First-principles data

r2SCAN+rVV10 run on SnSe₃ [P3̄m1] finished: volume = 25.8 Å³/atom
r2SCAN+rVV10 run on BiIrO₃ [P2₁/m] finished: net magnetic moment = 0.00 μB/atom